Relaxed structures from a DFT study of a free-standing (-111) film of 8 cation layers cut from monoclinic (P21/c) Hf0.5Zr0.5O2; Hf and Zr in alternate planes, with 4 × (O replaced by 2 F) on each face per 44 Å² cell

They can include metastable forms, forms that only their symmetry keeps from distorting, and reference structures, such as a clean host or a free molecule. Many lattices were held, and may come from another functional. Learned potentials proposed many of the starting structures, and made any amorphous part.

A film (16 F, 16 Hf, 56 O and 16 Zr atoms), relaxed in r2SCAN+rVV10:
104
Lattice="6.7262 0 0 3.2387 6.5365 0 0 0 41.2" pbc="T T F"
F 3.837 4.305 6.978
F 4.681 1.205 7.78
F 1.868 1.691 7.893
F 5.694 5.644 8.271
F 8.392 4.434 8.445
F 5.65 3.341 8.782
Zr 3.762 4.569 8.821
O 3.408 6.522 9.177
Hf 5.474 1.336 9.519
Zr 2.119 0.811 9.557
F 3.477 2.578 9.661
Hf 7.002 4.489 9.948
O 7.322 6.49 10.064
O 7.375 2.314 10.253
O 5.115 5.179 10.541
F 2.335 4.534 10.784
O 5.188 1.945 11.509
O 2.349 1.102 11.861
O 6.953 4.259 12.062
Zr 7.125 2.021 12.374
O 3.409 6.496 12.459
Hf 5.366 5.631 12.611
Zr 8.855 4.992 12.905
O 4.066 4.071 12.975
Hf 3.875 2.033 13.056
O 7.322 6.397 13.405
O 1.898 2.955 13.613
O 5.809 2.106 13.98
O 5.121 6.072 14.632
O 9.079 5.258 15.016
O 3.614 1.835 15.227
Zr 7.076 6.174 15.546
O 6.905 4.122 15.619
Hf 2.118 3.231 15.801
Zr 5.593 2.576 15.959
O 0.837 1.678 16.136
Hf 3.851 6.187 16.232
O 4.077 4.001 16.535
O 5.37 0.557 16.756
O 5.783 6.246 17.129
O 1.892 3.69 17.785
O 5.84 2.869 18.177
O 3.606 5.984 18.382
Zr 3.856 3.78 18.69
O 3.656 1.732 18.763
Hf 5.6 0.858 18.948
Zr 2.35 0.191 19.123
O 7.555 5.828 19.273
Hf 7.334 3.798 19.378
O 0.839 1.612 19.688
O 5.367 4.711 19.91
O 2.551 3.856 20.276
O 5.374 1.301 20.934
O 2.6 0.481 21.325
O 7.093 3.594 21.526
Zr 7.34 1.392 21.843
O 3.657 5.881 21.918
Hf 5.602 5.004 22.091
Zr 2.351 4.336 22.267
O 4.319 3.44 22.426
Hf 4.092 1.41 22.53
O 7.565 5.759 22.831
O 2.127 2.322 23.06
O 6.034 1.468 23.426
O 5.381 5.445 24.079
O 2.598 4.634 24.48
O 3.853 1.206 24.679
Zr 7.336 5.541 24.987
O 7.14 3.494 25.055
Hf 2.36 2.617 25.256
Zr 5.833 1.967 25.415
O 1.071 1.051 25.574
Hf 4.111 5.552 25.673
O 4.317 3.371 25.988
O 8.855 6.472 26.217
O 6.045 5.622 26.573
O 2.118 3.051 27.236
O 6.069 2.241 27.623
O 3.851 5.346 27.808
O 3.908 1.102 28.212
Zr 4.069 3.157 28.174
Hf 5.828 0.204 28.306
Zr 5.825 6.101 28.6
O 7.806 5.212 28.734
Hf 7.554 3.171 28.847
O 0.977 0.948 29.151
O 5.624 4.092 29.38
O 2.747 3.216 29.717
F 5.582 0.633 30.398
O 2.842 0.037 30.676
O 7.28 2.888 30.96
O 3.892 5.226 31.145
Zr 0.937 0.708 31.273
F 4.496 2.601 31.569
Hf 5.845 4.38 31.644
Zr 2.469 3.874 31.726
O 7.755 5.218 32.024
Hf 4.161 0.634 32.374
F 2.314 1.846 32.457
F 6.221 0.734 32.754
F 5.512 6.064 32.931
F 6.081 3.499 33.31
F 3.266 4.014 33.459
F 4.091 0.883 34.222

A film (16 F, 16 Hf, 56 O and 16 Zr atoms), relaxed in r2SCAN+rVV10:
104
Lattice="6.7262 0 0 3.2387 6.5365 0 0 0 42.4" pbc="T T F"
F 3.229 3.216 7.019
F 4.319 5.236 8.492
F 4.672 1.654 8.722
Zr 3.617 3.491 8.828
F 2.103 1.632 9.037
F 8.482 4.229 9.519
O 5.615 3.488 9.984
F 0.116 0.18 10.272
Hf 5.445 1.582 10.67
O 7.274 6.536 10.679
Zr 2.094 0.796 10.866
F 3.439 2.532 10.871
Hf 7.002 4.493 11.045
O 7.382 2.313 11.449
O 5.256 5.47 11.685
F 8.964 4.729 11.964
O 5.172 1.824 12.666
O 2.379 1.152 13.036
O 6.902 4.236 13.212
Zr 7.123 2.04 13.559
O 3.441 6.527 13.688
Hf 5.377 5.636 13.767
O 4.066 4.071 14.044
Zr 8.853 4.998 14.021
Hf 3.873 2.055 14.242
O 7.333 6.395 14.556
O 1.903 2.98 14.783
O 5.8 2.167 15.139
O 5.148 6.052 15.806
O 9.096 5.26 16.181
O 3.621 1.841 16.386
Zr 7.093 6.17 16.706
O 6.92 4.126 16.813
Hf 2.128 3.245 16.971
Zr 5.604 2.578 17.138
O 0.846 1.679 17.276
Hf 3.867 6.188 17.392
O 4.091 4 17.705
O 5.382 0.565 17.921
O 5.8 6.259 18.294
O 1.907 3.681 18.958
O 5.856 2.87 19.347
O 3.62 5.984 19.544
O 3.673 1.734 19.936
Zr 3.87 3.781 19.861
Hf 5.616 0.857 20.115
Zr 2.365 0.192 20.286
O 7.571 5.828 20.438
Hf 7.349 3.799 20.548
O 0.855 1.611 20.856
O 5.382 4.713 21.077
O 2.566 3.859 21.444
O 5.392 1.3 22.101
O 2.617 0.482 22.493
O 7.108 3.595 22.693
Zr 7.357 1.392 23.01
O 3.674 5.882 23.085
Hf 5.619 5.006 23.258
Zr 2.368 4.337 23.436
O 4.335 3.441 23.592
Hf 4.109 1.412 23.696
O 7.581 5.76 23.998
O 2.144 2.324 24.227
O 6.05 1.468 24.593
O 5.397 5.448 25.245
O 2.614 4.635 25.647
O 3.869 1.208 25.845
O 7.156 3.496 26.221
Zr 7.352 5.543 26.153
Hf 2.376 2.619 26.423
Zr 5.849 1.969 26.582
O 1.087 1.053 26.741
Hf 4.127 5.554 26.839
O 4.333 3.372 27.155
O 8.87 6.474 27.382
O 6.061 5.624 27.738
O 2.134 3.053 28.402
O 6.086 2.243 28.789
O 3.867 5.347 28.974
Zr 4.085 3.158 29.339
O 3.924 1.103 29.378
Hf 5.844 0.206 29.471
Zr 5.841 6.102 29.765
O 7.822 5.213 29.898
Hf 7.569 3.173 30.013
O 0.993 0.949 30.317
O 5.64 4.093 30.545
O 2.763 3.218 30.882
F 5.598 0.634 31.563
O 2.859 0.039 31.841
O 7.297 2.889 32.127
O 3.91 5.227 32.314
Zr 0.955 0.709 32.439
F 4.513 2.603 32.733
Hf 5.863 4.381 32.81
Zr 2.487 3.874 32.892
O 7.773 5.218 33.188
Hf 4.179 0.636 33.536
F 2.331 1.847 33.622
F 6.24 0.735 33.919
F 5.534 6.065 34.098
F 6.095 3.502 34.478
F 3.278 4.014 34.628
F 4.111 0.893 35.381

A film (16 F, 16 Hf, 56 O and 16 Zr atoms), relaxed in r2SCAN+rVV10:
104
Lattice="6.7262 0 0 3.2387 6.5365 0 0 0 41.1" pbc="T T F"
F 3.533 4.203 6.997
F 1.423 2.057 7.249
F 3.971 1.226 7.849
F 5.482 5.766 8.094
F 8.142 4.574 8.206
O 6.739 0.207 8.798
Zr 1.933 1.132 8.785
Zr 3.544 4.683 8.82
O 5.34 3.485 8.93
Hf 5.316 1.555 9.388
F 3.162 2.609 9.631
Hf 6.927 4.448 9.792
F 3.828 0.047 9.913
O 7.327 2.351 10.011
F 4.971 5.455 10.434
O 8.913 4.773 10.544
O 5.15 1.79 11.349
O 2.313 1.132 11.877
O 6.766 4.275 11.853
Zr 7.124 2.032 12.231
O 0.169 0.021 12.478
Zr 8.82 5.002 12.583
Hf 5.334 5.714 12.6
O 4.032 4.087 12.675
Hf 3.835 2.077 12.938
O 7.326 6.383 13.275
O 1.848 3.055 13.454
O 5.795 2.224 13.806
O 5.153 5.993 14.557
O 9.099 5.274 14.914
O 3.607 1.855 15.053
Zr 7.129 6.173 15.42
O 6.921 4.144 15.562
Hf 2.127 3.274 15.661
Zr 5.611 2.59 15.819
O 0.839 1.68 15.917
Hf 3.85 6.197 16.125
O 4.098 3.996 16.416
O 5.377 0.593 16.635
O 5.804 6.302 17.001
O 1.918 3.648 17.661
O 5.866 2.865 18.052
O 3.618 5.983 18.249
Zr 3.879 3.771 18.565
O 3.686 1.735 18.682
Hf 5.621 0.862 18.835
Zr 2.375 0.185 18.994
O 7.578 5.82 19.125
Hf 7.358 3.793 19.254
O 0.863 1.603 19.568
O 5.389 4.71 19.783
O 2.572 3.871 20.149
O 5.404 1.278 20.82
O 2.628 0.471 21.208
O 7.117 3.585 21.4
Zr 7.368 1.381 21.723
O 3.686 5.872 21.807
Hf 5.628 4.995 21.97
Zr 2.378 4.326 22.145
O 4.343 3.428 22.292
Hf 4.118 1.4 22.413
O 7.592 5.747 22.713
O 2.154 2.315 22.939
O 6.061 1.464 23.306
O 5.41 5.424 23.96
O 2.626 4.62 24.361
O 3.88 1.193 24.558
O 7.169 3.481 24.942
Zr 7.364 5.527 24.867
Hf 2.387 2.604 25.138
Zr 5.861 1.953 25.296
O 1.099 1.036 25.449
Hf 4.139 5.537 25.554
O 4.345 3.355 25.87
O 8.883 6.458 26.097
O 6.073 5.611 26.454
O 2.147 3.032 27.118
O 6.098 2.225 27.505
O 3.88 5.329 27.689
O 3.937 1.085 28.097
Zr 4.097 3.139 28.056
Hf 5.857 0.188 28.187
Zr 5.854 6.084 28.482
O 7.834 5.194 28.612
Hf 7.582 3.154 28.729
O 1.006 0.93 29.033
O 5.653 4.075 29.262
O 2.776 3.2 29.599
F 5.612 0.614 30.28
O 2.871 0.02 30.558
O 7.309 2.87 30.843
O 3.923 5.208 31.03
Zr 0.967 0.69 31.155
F 4.524 2.582 31.45
Hf 5.874 4.362 31.527
Zr 2.498 3.855 31.608
O 7.784 5.199 31.905
Hf 4.19 0.616 32.257
F 2.343 1.828 32.34
F 6.251 0.715 32.636
F 5.545 6.045 32.815
F 6.106 3.48 33.193
F 3.293 3.995 33.341
F 4.123 0.869 34.103

A film (16 F, 16 Hf, 56 O and 16 Zr atoms), relaxed in r2SCAN+rVV10:
104
Lattice="6.7262 0 0 3.2387 6.5365 0 0 0 41.1" pbc="T T F"
F 3.725 4.45 6.978
F 1.606 1.921 7.786
F 4.076 1.126 8.105
F 5.7 5.756 8.199
F 8.326 4.591 8.445
O 5.504 3.386 8.833
Zr 3.758 4.635 8.838
O 0.133 0.127 9.057
Zr 2.099 0.948 9.341
Hf 5.467 1.504 9.496
F 3.297 2.688 9.78
Hf 6.896 4.404 9.85
O 7.378 2.37 10.227
F 7.343 6.5 10.178
O 5.122 5.383 10.474
F 9.038 4.702 10.741
O 5.192 1.899 11.456
O 2.353 1.156 11.834
O 6.914 4.275 11.993
Zr 7.144 2.047 12.347
O 0.174 0.008 12.485
Hf 5.366 5.685 12.548
O 4.056 4.097 12.846
Zr 8.845 5.022 12.839
Hf 3.862 2.076 13.017
O 7.326 6.424 13.351
O 1.894 3.003 13.576
O 5.801 2.179 13.925
O 5.134 6.068 14.589
O 9.085 5.279 14.969
O 3.613 1.863 15.168
Zr 7.081 6.194 15.494
O 6.914 4.149 15.604
Hf 2.121 3.261 15.762
Zr 5.598 2.599 15.914
O 7.565 1.697 16.062
Hf 3.858 6.208 16.18
O 4.083 4.019 16.492
O 5.373 0.584 16.705
O 5.788 6.285 17.079
O 1.902 3.691 17.747
O 5.849 2.883 18.133
O 3.612 5.998 18.33
Zr 3.864 3.794 18.646
O 3.666 1.748 18.729
Hf 5.608 0.871 18.899
Zr 2.358 0.204 19.074
O 7.562 5.839 19.212
Hf 7.341 3.811 19.336
O 0.849 1.623 19.642
O 5.374 4.725 19.864
O 2.558 3.878 20.231
O 5.386 1.298 20.887
O 2.611 0.485 21.279
O 7.101 3.601 21.48
Zr 7.351 1.398 21.793
O 3.669 5.889 21.886
Hf 5.612 5.009 22.048
Zr 2.362 4.341 22.224
O 4.327 3.443 22.367
Hf 4.102 1.415 22.482
O 7.577 5.763 22.791
O 2.137 2.327 23.012
O 6.043 1.485 23.372
O 5.394 5.426 24.037
O 2.613 4.626 24.44
O 3.866 1.208 24.629
Zr 7.346 5.54 24.947
O 7.157 3.495 25.038
Hf 2.374 2.614 25.211
Zr 5.849 1.956 25.362
O 1.079 1.044 25.496
Hf 4.124 5.552 25.632
O 4.337 3.363 25.956
O 8.866 6.471 26.172
O 6.051 5.649 26.524
O 2.148 2.997 27.199
O 6.091 2.211 27.567
O 3.867 5.336 27.769
Zr 4.103 3.131 28.118
Hf 5.855 0.189 28.277
O 3.935 1.096 28.255
O 7.813 5.181 28.611
Zr 5.841 6.062 28.575
Hf 7.553 3.161 28.782
O 1.028 0.949 29.128
O 5.632 4.051 29.32
O 2.755 3.284 29.683
F 5.623 0.464 30.353
O 6.093 6.393 30.65
O 7.294 2.853 30.886
F 3.904 5.224 30.93
Zr 1.06 0.82 31.282
F 4.693 2.485 31.359
Zr 2.493 3.722 31.654
Hf 5.866 4.25 31.771
O 7.806 5.087 32.055
Hf 4.192 0.57 32.261
O 2.46 1.828 32.303
F 6.311 0.573 32.659
F 5.544 5.972 32.914
F 3.954 4.085 33.006
F 6.39 3.261 33.308
F 4.225 0.784 34.122

A film (16 F, 16 Hf, 56 O and 16 Zr atoms), relaxed in r2SCAN+rVV10:
104
Lattice="6.7262 0 0 3.2387 6.5365 0 0 0 41.2" pbc="T T F"
F 3.731 4.472 7.021
F 4.925 0.77 7.685
F 7.467 1.617 8.153
F 5.424 6.058 8.213
F 8.401 4.497 8.538
O 5.681 3.546 8.797
Zr 3.834 4.481 8.88
Hf 5.502 1.61 9.291
O 3.47 2.418 9.299
Zr 2.092 1.005 9.599
F 3.206 6.439 9.64
Hf 7.011 4.422 9.992
F 7.396 6.515 10.033
O 7.387 2.384 10.371
O 5.218 5.379 10.537
F 2.381 4.437 10.866
O 5.176 1.933 11.458
O 2.363 1.137 11.843
O 6.941 4.289 12.113
Zr 7.099 2.018 12.418
O 3.417 6.513 12.527
Hf 5.377 5.666 12.631
Zr 8.862 4.994 12.936
Hf 3.892 2.058 13.032
O 4.089 4.093 12.97
O 7.331 6.429 13.413
O 1.909 2.962 13.626
O 5.791 2.139 13.989
O 5.132 6.1 14.656
O 9.085 5.269 15.036
O 3.619 1.855 15.242
O 6.907 4.141 15.629
Zr 7.079 6.199 15.559
Hf 2.122 3.241 15.814
Zr 5.59 2.599 15.978
O 7.558 1.695 16.14
Hf 3.856 6.204 16.249
O 4.082 4.02 16.554
O 5.374 0.575 16.77
O 5.787 6.269 17.144
O 1.896 3.694 17.8
O 5.843 2.881 18.19
O 3.61 5.996 18.397
Zr 3.859 3.792 18.706
O 3.661 1.745 18.785
Hf 5.605 0.869 18.96
Zr 2.355 0.201 19.137
O 7.559 5.838 19.278
Hf 7.338 3.81 19.392
O 0.845 1.623 19.702
O 5.371 4.721 19.924
O 2.553 3.874 20.289
O 5.381 1.3 20.946
O 2.606 0.484 21.339
O 7.098 3.601 21.539
Zr 7.346 1.398 21.852
O 3.664 5.888 21.943
Hf 5.608 5.008 22.107
Zr 2.357 4.341 22.282
O 4.322 3.443 22.427
Hf 4.098 1.415 22.541
O 7.572 5.763 22.85
O 2.132 2.327 23.071
O 6.038 1.485 23.431
O 5.39 5.426 24.096
O 2.608 4.626 24.498
O 3.861 1.208 24.688
Zr 7.342 5.539 25.006
O 7.152 3.495 25.097
Hf 2.369 2.614 25.269
Zr 5.845 1.956 25.42
O 1.074 1.044 25.555
Hf 4.12 5.552 25.691
O 4.332 3.363 26.014
O 8.861 6.47 26.23
O 6.046 5.648 26.582
O 2.142 2.998 27.257
O 6.086 2.212 27.625
O 3.861 5.336 27.828
Zr 4.097 3.132 28.176
Hf 5.849 0.19 28.336
O 3.929 1.097 28.312
Zr 5.835 6.064 28.634
O 7.808 5.182 28.672
Hf 7.547 3.162 28.84
O 1.022 0.951 29.186
O 5.626 4.052 29.379
O 2.749 3.283 29.74
F 5.616 0.469 30.412
O 6.087 6.395 30.707
O 7.287 2.855 30.944
F 3.895 5.227 30.983
Zr 1.053 0.822 31.34
F 4.685 2.489 31.417
Zr 2.485 3.724 31.71
Hf 5.859 4.254 31.825
O 7.799 5.09 32.111
Hf 4.185 0.573 32.317
O 2.454 1.831 32.361
F 6.304 0.577 32.717
F 5.533 5.975 32.969
F 3.945 4.09 33.062
F 6.382 3.268 33.365
F 4.218 0.779 34.179
